Calculated properties

Task: estimate the r2SCAN result for CsCoOsP2 (I-4m2).
Answer: R(450 nm) 40 %, R(550 nm) 44 %, R(633 nm) 41 % and R(650 nm) 41 %

Q: What does r²SCAN+rVV10 give for C7H17NO7S (P-1)?
A: The C 2p PDOS per atom integrated over occupied states is 2.8, the centre of gravity of the occupied C 2p states with respect to the top of the valence band is -4.99 eV, the H 1s PDOS per atom integrated over occupied states is 0.6, the centre of gravity of the occupied H 1s states with respect to the top of the valence band is -5.50 eV, the O 2p PDOS per atom integrated over occupied states is 4.8 and the centre of gravity of the occupied O 2p states with respect to the top of the valence band is -3.08 eV.

Q: What does r2SCAN give for Rh5AuZn6 (Immm)?
A: The ħω_p is 5.22 eV, the RMS Fermi velocity is 6.06 ×10⁵ m/s, the interconnect figure of merit ρλ is 12.2 ×10⁻¹⁶ Ω m², the minimum plasma frequency is 4.80 eV, the ħω_p (max) is 5.67 eV and the resistivity scaling figure of merit ρλ for the best axis is 10.8 ×10⁻¹⁶ Ω m².

Task: estimate the r²SCAN+rVV10 result for BiSb3 (R-3m).
Answer: formation energy 0.0 eV per atom

Q: What does r2SCAN give for NaCe4N5 (C2/m)?
A: The maximum ρλ over the transport axes is 209 ×10⁻¹⁶ Ω m² and the spin polarization of the current is 21 %.

Q: What does r2SCAN give for Ta6CoRu5 (C2/m)?
A: The first-neighbor distance r(Ta–Ru) is 2.63 Å and the first-neighbor distance r(Ta–Co) is 2.65 Å.

Q: What does r2SCAN give for CaIrF6 (Fm-3m)?
A: The magnetic moment per atom is 0.1 Bohr magnetons per atom.

Task: estimate the r2SCAN result for ZrTi2In (P4/mmm).
Answer: formation energy -0.2 eV per atom

Task: estimate the r2SCAN result for CePaAsN2 (I4mm).
Answer: magnitude of e²qQ/h at the N site 0.355 MHz and highest nuclear quadrupole resonance frequency of nitrogen 0.291 MHz

Task: estimate the r²SCAN+rVV10 result for SrPdBi3 (Pmn2_1).
Answer: magnitude of e²qQ/h at the Pd site 36.7 MHz and highest nuclear quadrupole resonance frequency of palladium 10.7 MHz

Task: estimate the r2SCAN result for CoNi5Pt6 (Immm).
Answer: ħω_p 6.01 eV, RMS Fermi velocity 4.53 ×10⁵ m/s, interconnect figure of merit ρλ 7.93 ×10⁻¹⁶ Ω m², minimum plasma frequency 5.75 eV, ħω_p (max) 6.19 eV and resistivity scaling figure of merit ρλ for the best axis 7.43 ×10⁻¹⁶ Ω m²

Q: What does r2SCAN give for K3ReCl2F6 (C2/m)?
A: The first-neighbor distance r(Re–F) is 1.88 Å, the first-neighbor distance r(K–F) is 2.92 Å and the first-neighbor distance r(K–Cl) is 3.09 Å.